Calculated properties

1. clean Cu(111), surface Cu atom (bonded to 9 Cu, and to P of the adsorbate; 0.1 Å below the adsorbate-free surface's top heavy atom; one of 2 alike) beside reacted PCl3 (split into P (on Cu) and 3 × Cl (on Cu)), 1.14 nm⁻² coverage: r2SCAN ΔSCF on r2SCAN+rVV10 geometries (remark: its lab check passed, but had no case like this; other products may be lower) Cu 2p3/2 binding energy (referenced to the Fermi level, calibrated to one measured line) 932.99 eV, Cu 2p3/2 CLS relative to the substrate component 0.19 eV, initial-state term of ΔEB(Cu 2p3/2) relative to the substrate line 0.31 eV, core-hole screening contribution to the Cu 2p3/2 BE shift relative to the substrate signal -0.12 eV